First-principles data

According to HSE06-D3(BJ)//r²SCAN+rVV10, the reaction Hf(OCH3)3* + F* + Si(CH3)3(OCH3)(g) → Hf(OCH3)4* + SiF(CH3)3(g) at a top Hf atom (originally bonded to 5 F and 1 O) on amorphous-phase HfO2, θ(F) = 6.7 nm⁻² (surface unit cell of 1.19 nm²) (remark: not checked against measurements; one patch of a glass that a learned potential made; the surface is metastable, as it has a lower form) has a reaction energy of ligand uptake of -0.27 eV.

According to r²SCAN+rVV10, the reaction Ni* + NH3(g) → Ni(NH3)* at the added Ni atom (originally bonded to 4 Cl) on NiCl2 (10-14) with one NiCl2 unit added (surface unit cell of 1.44 nm²) (remark: not checked against measurements) has a reaction energy of ligand uptake of -1.79 eV.